Computed values

## Gd3Cu3Sb4 [I-43d]
DFT (r2SCAN) results
magnetization allowing for noncollinear spins: 0.00 T
stabilisation of the most favourable collinear or non-collinear magnetic structure with respect to FM: 9 meV per magnetic atom

## D019 Mn3Ga [P6_3/mmc, No. 194]
DFT-LDA results
magnetization allowing for noncollinear spins: 0.00 T
stabilisation of the most favourable collinear or non-collinear magnetic structure with respect to FM: 161 meV per magnetic atom